DFT results

According to r2SCAN meta-GGA, a (102)-oriented surface of AlZn₂CuS₄ [I4̄2m, no. 121] has a specific surface energy of 0.64 J/m^2.

At the r2SCAN meta-GGA level, Dy₄GeSe₃ [I4/mmm, no. 139] (remark: 98% if the elements aren't told apart) shows a Wulff area ratio A_{hkl}/A_total for the dominant form of 66 %.

According to r2SCAN meta-GGA, ordered Mg₀.₂₅Cd₀.₂₅Zn₀.₅Te [I4̄2m, no. 121] has an enthalpy of formation of -0.68 eV per atom.

According to PBEsol, at the ground state's structure, NaYSe2 [R-3m] has a Ce(III) 5d level depth below E_C (est.) of 0.20 eV.

At the r2SCAN+rVV10 level, a (110)-oriented surface of zinc-blende BeSe shows a specific surface energy of 0.72 J/m^2.

According to an optimally tuned hybrid (PBE-based, with a spin-orbit correction), Ba4ZrN4 [P-1] has a calculated energy difference ΔE_g between the smallest direct and fundamental band gaps using the optimally tuned (OT) hybrid of 0.00 eV.

At the r2SCAN+U level, VSc₃O₆ [R3̄, no. 148] (remark: the magnetic order is undecided) shows a largest local moment of 1.55 μB, a volume magnetization μ_0M of 0.20 T and an energy change from FM to the most stable non-FM ordering of 0.0 meV per magnetic atom.

According to RPBE, a (112̄1)-oriented surface of GaNiHf [P6̄2m, no. 189] has a RPBE-calculated adsorption energy E_ads for CO of -1.61 eV.

At the r2SCAN meta-GGA level, a (103)-oriented surface of Sn₄Cu₉Sr [I4/mcm, no. 140] shows a specific surface energy of 1.04 J/m^2.

At the r2SCAN meta-GGA level, TlRuLa₃ [Pnma, no. 62] shows a G-modulus of 18 GPa and a modulus of elasticity in tension of 49 GPa.

According to DFT (PBEsol), a (131)-oriented surface of Ga₂CuBa₃ [C2/c, no. 15] has a specific surface energy of 0.55 J/m^2.

According to r2SCAN meta-GGA, AgCrZrS4 [Imma] has a volume of 20.6 Å³/atom.